crystal; case; method; remark; reaction energy from the separated reactants to the adsorbed products [eV]
clean molybdenum (110) surface; "reaction Mo(CO)6 → Mo(CO)5* + CO* at a full inhibitor layer of methanethiol (bound by MeSH → CH3S* + ½ H2; 7.8 per nm²), A = 1.54 nm² per cell"; rev-vdW-DF2//r2SCAN+rVV10; not checked against measurements; 0.62